Within r²SCAN, hexagonal CaGaSi in P6_3/mmc is found to have a net magnetization of 0.00 μB per atom.

Within r²SCAN, tetragonal AuLaPdSn2 in P4/nmm is found to have a net magnetization of 0.00 μB per atom.

Within r2SCAN+rVV10, Hg3Ga2Br8 in P-1 is found to have a net magnetization of 0.00 μB per atom.

hexagonal N4Ta2W3 in P6_3/mmc was studied in r²SCAN, where its net magnetization equals 0.00 μB per atom.

Within r2SCAN+U+rVV10, orthorhombic KLiMn2O4 in Cmcm is found to have a net magnetization of 0.00 μB per atom.

rhombohedral CrCuF6 in R-3 was studied in r2SCANh, where its net magnetization equals 0.12 μB per atom.

Within r²SCAN, CoBe3 in I4/mmm is found to have a net magnetization of 0.00 μB per atom.

Within r2SCAN+rVV10, monoclinic Na2(HF)4F2·H2O in C2 is found to have a net magnetization of 0.00 μB per atom.

Ba3AsI3 in Pmmm was studied in r²SCAN, where its net magnetization equals 0.00 μB per atom.

Within PBE, hexagonal AlGe2Pd3Tm3 in P-62m (remark: 4f moments left out) is found to have a net magnetization of 0.00 μB per atom.

hexagonal LaPtSb in P6_3mc was studied in r²SCAN, where its net magnetization equals 0.00 μB per atom.

Within PBEsol, monoclinic PRuSe in P2_1/c is found to have a net magnetization of 0.00 μB per atom.

orthorhombic Ba2CrO3 in Immm was studied in r²SCAN, where its net magnetization equals 0.00 μB per atom.

Within r²SCAN, orthorhombic B2CoFe5 in Amm2 is found to have a net magnetization of 1.83 μB per atom.

Within r2SCAN+U, tetragonal F5NiRb3 in P4/mmm is found to have a net magnetization of 0.00 μB per atom.

AlB2-type B2Ti in P6/mmm was studied in r2SCAN+rVV10, where its net magnetization equals 0.00 μB per atom.

Within r²SCAN, Mn4FeGe in C2/m is found to have a net magnetization of 0.00 μB per atom.

Within r²SCAN, monoclinic AlF7Th in P2_1 is found to have a net magnetization of 0.00 μB per atom.

Within r²SCAN, rhombohedral MnTa in R-3m is found to have a net magnetization of 0.14 μB per atom.

monoclinic Cu2O2Pb in C2/c was studied in PBE, where its net magnetization equals 0.00 μB per atom.

Within PBE, OsSi in Pm-3m is found to have a net magnetization of 0.00 μB per atom.

Within PBE, rhombohedral ILuNa2O6 in R3 is found to have a net magnetization of 0.00 μB per atom.

Within r2SCAN+rVV10, orthorhombic AlLi3S3 in Cmc2_1 is found to have a net magnetization of 0.00 μB per atom.

Within r2SCAN+rVV10, orthorhombic BaCuO2 in Cmcm is found to have a net magnetization of 0.00 μB per atom.